compound; space group; method; remark; bulk over shear modulus; longitudinal sound speed [km/s]; transverse sound speed [km/s]; mean sound speed [km/s]; Debye temperature [K]; minimum lattice thermal conductivity [W/(m K)]
CoPt; Cmcm; r2SCAN; metallic, and in good metals electrons carry most of the heat; 2.76; 4.68; 2.31; 2.59; 326; 0.92
NiPdTe4; P2/m; r2SCAN+rVV10; metallic, and in good metals electrons carry most of the heat; 2.04; 3.50; 1.90; 2.12; 221; 0.49
MgIn2S4; P-1; r2SCAN+rVV10; -; 2.20; 4.15; 2.21; 2.47; 256; 0.58
Y6CS5; C2/m; r2SCAN; metallic, and in good metals electrons carry most of the heat; 1.54; 6.19; 3.65; 4.05; 440; 1.0
Ba2MgIn3Ge4; P-4m2; r2SCAN; metallic, and in good metals electrons carry most of the heat; 2.66; 3.51; 1.75; 1.97; 196; 0.44
Zr6SnSb2; P-62m; r2SCAN; metallic, and in good metals electrons carry most of the heat; 2.23; 5.03; 2.66; 2.98; 312; 0.71
Pd3Au2Al2; C2/m; r2SCAN; metallic, and in good metals electrons carry most of the heat; 3.40; 4.15; 1.91; 2.15; 257; 0.71
CrSnS3; R-3; r2SCAN+rVV10; -; 1.62; 3.60; 2.09; 2.32; 251; 0.57
NaCaBr3; R-3; r2SCAN+rVV10; -; 2.67; 3.27; 1.64; 1.83; 175; 0.37
CuCrSnS4; Imma; r2SCAN; -; 1.93; 5.71; 3.16; 3.52; 394; 0.94
GaSn2Bi; P4/mmm; r2SCAN+rVV10; metallic, and in good metals electrons carry most of the heat; 6.15; 2.79; 1.02; 1.16; 116; 0.30
NiPS; P21/c; r2SCAN; metallic, and in good metals electrons carry most of the heat; 3.18; 5.59; 2.63; 2.96; 351; 0.96
La6Mg5Al; Cmmm; r2SCAN; metallic, and in good metals electrons carry most of the heat; 1.68; 3.83; 2.21; 2.45; 233; 0.47
Sc2Pd3Ge2; C2/m; r2SCAN; metallic, and in good metals electrons carry most of the heat; 2.67; 4.89; 2.45; 2.74; 318; 0.82
Bi2MnScO6; C2/c; r2SCAN+U; -; 1.57; 4.76; 2.79; 3.10; 391; 1.0
V5CrMn6; Immm; r2SCAN; metallic, and in good metals electrons carry most of the heat; 1.09; 5.52; 3.54; 3.89; 487; 1.2
BaSnGe; P3m1; r2SCAN; -; 1.59; 3.67; 2.15; 2.38; 223; 0.44
SrScSb; I4/mmm; r2SCAN+rVV10; metallic, and in good metals electrons carry most of the heat; 1.59; 4.36; 2.55; 2.82; 270; 0.54
La2PtAgGe4; Amm2; r2SCAN; metallic, and in good metals electrons carry most of the heat; 2.37; 4.15; 2.16; 2.42; 258; 0.60
ScTiTaO6; P42nm; r2SCAN; -; 2.00; 7.61; 4.17; 4.65; 616; 1.8
Ba4YZn5; P4/mmm; r2SCAN; metallic, and in good metals electrons carry most of the heat; 1.56; 3.18; 1.87; 2.07; 197; 0.39
PrVO4; I41/amd; r2SCAN; -; 3.08; 6.10; 2.91; 3.27; 396; 1.1
Ho2CuGe4O12; P-1; r2SCAN; -; 2.28; 5.28; 2.77; 3.10; 392; 1.1
Li2HfF6; P-31m; r2SCAN; -; 1.57; 4.88; 2.86; 3.17; 427; 1.2